Simulation summary

PBE0-D3(BJ) on r2SCAN+rVV10 geometries predicts that the reaction Si-O + HCl → Si-Cl + H-O of one molecule with one Si-O bond in Al2SiO5 in the amorphous state (one typical bond, r = 1.63 Å, θ(Si–O–Si) = 137°, nearest neighbors of attacked Si: 4 O, of leaving O: 2 Si) (remark: barely checked against measurements; a learned potential made the glass; other bonds change too; probably about 0.2 eV too low, to judge by coupled cluster on molecules; the search is unsure in glasses with a metal; includes a lasting rearrangement of the glass) has an energy of the transition state with respect to the separated reactants (free molecule and glass) of 1.77 eV.